LDA gives Nb1 O10 Sb1 Ta2 in Pmm2 (remark: doubtful: it includes the strain energy of another functional's geometry) a formation energy from the elements of -2.7 eV per atom.